Formula  Case  Theory  Remark  log10 of the equilibrium fractional coverage of the molecular (non-dissociated) precursor state at 250 °C, ignoring its reactions
amorphous HfO<sub>2</sub> with 6.7 OH/nm²  tetrakis(dimethylamido)hafnium adsorbed on a full inhibitor layer of methanethiol (bound by MeSH + OH* → CH3S* + H2O; 3.3 per nm²), less one molecule per cell,, 1.19 nm² periodic slab, gas held at 10 Pa  transition-state theory on r2SCAN+rVV10  not checked against measurements; one patch of a glass that a learned potential made; with estimated vibrations  -4.1